First-principles data

Mn$_{2}$Co$_{2}$As$_{3}$S (space group Pm, monoclinic) by DFT-PBE → cell volume per atom 13 A^3/atom
BePO$_{3}$F (space group P3m1, trigonal) by DFT (r2SCAN) → calculated minimum direct band gap 7.43 eV
CrNiRh (space group P2$_{1}$/m, monoclinic) by DFT (r2SCAN) → formation energy per atom 0.0 eV per atom
LaTeI (space group Pnma) by r²SCAN+rVV10 → magnetic moment per atom 0.0 μ_B/atom
Rb2TlInSe4 (space group I-42m) by hybrid DFT (HSE06) → calculated minimum direct band gap 2.24 eV
RbZn$_{4}$P$_{3}$ (space group P4/mmm, tetragonal) by DD-r²SCANH with spin-orbit coupling → calculated VBM–CBM gap 1.1 eV
beta-FeSe (space group P4/nmm), no spin by DFT (r2SCAN) → formation energy per atom 0.0 eV per atom [experiment: FeSe (P4/nmm): formation enthalpy = -75.3 kJ/mol (298 K)]
K$_{2}$NaSbS$_{3}$ (space group Cc, monoclinic) by hybrid DFT (HSE06) → calculated VBM–CBM gap 3.3 eV
EuRh$_{4}$BH$_{2}$ (space group Cmmm, orthorhombic) by DFT (r2SCAN) → magnetic moment per atom 0.7 μ_B/atom
EuSO$_{4}$ (europium(II) sulfate) (space group P2$_{1}$/m, monoclinic) by r²SCAN+U, with Eu²⁺ and U = 5 eV → lowest-lying empty 4f level position calculated with r2SCAN + Hubbard U 13.4 eV, energy position of the topmost occupied 4f state from r²SCAN+U 2.4 eV
YbPdZn (space group Pnma) by DFT (r2SCAN) → theoretical density 9.92 g cm⁻³, energy above the convex hull of competing phases -34 meV atom⁻¹, cohesive energy (E$_{coh}$) 3.27 eV per atom, D(E$_{F}$) 0.66 per eV per atom
Cs7LiSi8 (space group Pa-3) by DFT (r2SCAN) → cell volume per atom 38 A^3/atom
Sc$_{6}$Co$_{2}$Sn (space group Immm, orthorhombic) by DFT-PBE → compression modulus 77 GPa
SrZnH$_{4}$ (space group P2$_{1}$/m, monoclinic) by AFQMC on cohesion (with the RPA's size correction) → cohesive energy from auxiliary-field quantum Monte Carlo 2.41 eV per atom, relative correlation contribution to the cohesive energy 30 %
Sr3CrO5 (space group I4/mcm) by DFT-PBE → cell volume per atom 15 A^3/atom
Cs$_{2}$GeF$_{6}$ (cesium hexafluorogermanate) (space group P4$_{2}$/mnm, tetragonal) by hybrid DFT (HSE06) → calculated VBM–CBM gap 7.9 eV